strontium zirconium tin oxide Sr2ZrSnO6 (No. 87)
functional: SevenNet-l3i5 (machine-learned potential)
mean atomic volume: 14 Å^3/atom

Ti10Ge5Si (Amm2), +2% biaxial strain in the (100) plane
functional: PBEsol
electronic DOS in a window of about ±0.4 eV centered on the Fermi energy: 0.727 states/eV per atom
strain energy per atom: 13.52 meV/atom
average in-plane stress (tensile positive): 6.884 GPa

hafnium tantalum carbide HfTaC2 (No. 166)
functional: vdW-DF2
mean atomic volume: 12 Å^3/atom

lanthanum nickel vanadium oxide La2NiVO6 (No. 123)
functional: PBE
remark: doubtful
total magnetic moment per atom: 0.2 μ_B/atom

scandium copper gallium oxide ScCu2GaO4 (No. 164), +1.5% biaxial strain in the (0001) plane
functional: r²SCAN
me*: 0.49 mₑ

ordered Cd0.6Zn0.4O (No. 166), +1% uniaxial strain along [0001]
functional: PBE
unit-cell edge length a: 3.226 Å
lattice parameter c: 40.52 Å
crystallographic density Dx: 7.474 g/cm³
mean nearest-neighbour distance: 2.268 Å
distance from cadmium to the closest atom in its first coordination shell: 2.357 Å
d_max from Cd to its first coordination shell: 2.375 Å

strontium hafnium tin oxide Sr2HfSnO6 (No. 87)
functional: PBEsol
me*: 0.38 mₑ

NiAgCu4Al2 intermetallic (No. 160)
functional: PBE
ΔEf: -0.2 eV per atom

WMo3N4 (P63mc)
functional: PBEsol
bulk modulus B0: 375 GPa

strontium titanium iron oxide Sr2TiFeO6 (No. 225), +3% uniaxial strain along [110], other dimensions held
functional: r²SCAN
mean nearest-neighbour distance: 2.081 Å
distance from oxygen to the closest atom in its first coordination shell: 1.880 Å
d_max from O to its first coordination shell: 1.963 Å

yttrium lead germanide YPb2Ge2 (No. 164)
functional: WC
electronic DOS in a window of about ±0.2 eV centered on the Fermi energy: 0.348 states/eV per atom

KLiTe (P4/nmm), +2% biaxial strain in the (001) plane
functional: HSE03
theoretical band gap: 3.0 eV

sodium silver selenide NaAgSe (No. 129)
functional: r²SCAN
me*: 0.12 mₑ

ordered In0.4Ga0.6N (No. 160), +3% shear strain between [1-100] and [11-20]
functional: PBEsol
strain energy per atom: 3.193 meV/atom
shear stress: 2.578 GPa

indium fluoride (InF3) (No. 221)
functional: GW (G0W0 from PBE)
theoretical smallest direct gap: 7.830 eV
lab value: InF3 (R-3c): band gap = 8.2 eV

PbSnSeTe (P4/mmm), +3% biaxial strain in the (001) plane
functional: MACE-MPA-0 (machine-learned potential)
mean atomic volume: 34 Å^3/atom

Si3As4 (P31c), -1.2% biaxial strain in the (0001) plane
functional: PET-MAD-S 1.6+D3(BJ) (machine-learned potential)
lowest zone-centre optic mode frequency (negative when imaginary): 58.81 cm-1

gallium aluminum phosphide Ga2AlP3 (No. 119), +1% uniaxial strain along [100]
functional: GFN1-xTB (tight binding)
mean atomic volume: 22 Å^3/atom

tin antimonide (SnSb) (No. 187)
functional: rSCAN
ΔEf: 0.3 eV per atom

GeC5Si2 (No. 8), +1% uniaxial strain along [100]
functional: MACE-MPA-0 (machine-learned potential)
mean atomic volume: 10 Å^3/atom

InB3N4 (No. 44), at 3 GPa
functional: optB86b-vdW
theoretical band gap: 0.0 eV

ordered Mg0.5Zn0.5Se (No. 156)
functional: PBE
crystallographic density Dx: 4.068 g/cm³
mean nearest-neighbour distance: 2.513 Å
unit-cell edge length a: 4.146 Å
lattice parameter c: 6.789 Å
minimum Zn–neighbor distance d_min: 2.486 Å

HfNb5CN5 (P3m1), at 8 GPa
functional: r²SCAN
mean atomic volume: 11 Å^3/atom

CuCNSe (No. 160), on the lattice of CuCNS
functional: PBE+D3
theoretical band gap: 1.6 eV

ordered CuI0.25Cl0.75 (No. 215), -3% biaxial strain in the (111) plane, other dimensions held
functional: optB88-vdW
mh* (harmonic average over directions): 0.691 mₑ
strain energy per atom: 15.08 meV/atom
average in-plane stress (tensile positive): -3.409 GPa

SrLi2Ga intermetallic (No. 166)
functional: PBE
mean atomic volume: 24 Å^3/atom

holmium osmium germanide HoOs2Ge2 (No. 139)
functional: MACE-MPA-0 (machine-learned potential)
modulus of rigidity (Hill average): 57.30 GPa
aggregate Young's modulus Y (VRH): 152.6 GPa
single-crystal elastic constant C11: 217.6 GPa
single-crystal elastic constant C12: 90.80 GPa
single-crystal elastic constant C13: 131.0 GPa
single-crystal elastic constant C33: 226.1 GPa

TaPF (P3m1)
functional: LDA
electronic DOS in a window of about ±0.2 eV centered on the Fermi energy: 0.657 states/eV per atom
Fermi velocity averaged over the Fermi surface: 3.690 10⁵ m/s

B1 indium nitride
functional: CHGNet 0.3.0 (machine-learned potential)
isotropic aggregate VP: 4.231 km s⁻¹
transverse sound velocity vt of the polycrystalline aggregate: 2.063 km s⁻¹
elastic Debye temperature θD: 291.9 K
lab value: InN (P63mc): Debye temperature = 660 K (298 K)

W3MoO12 (Amm2), -1.2% uniaxial strain along [010]
functional: PBE
me*: 0.24 mₑ

tungsten molybdenum ruthenium oxide WMoRuO9 (No. 99)
functional: r²SCAN+rVV10
remark: doubtful: it includes the strain energy of another functional's geometry
ΔEf: -1.7 eV per atom

SnZrSrBaO6 (No. 216)
functional: PBE
me*: 0.44 mₑ